Q: What does r²SCAN+D4 give for Ag(NO$_3$)$_2$ (C2/c)?
A: The net spin moment is 0.00 μB/atom.

Task: estimate the r²SCAN+rVV10 result for hexagonal RbMgF3 (P63/mmc).
Answer: net spin moment 0.00 μB/atom

Q: What does r²SCAN+D4 give for Zr2AsTe2 (R-3m)?
A: The net spin moment is 0.00 μB/atom.

Task: estimate the r²SCAN result for wurtzite-derived Zn$_2$SbN$_3$.
Answer: net spin moment 0.00 μB/atom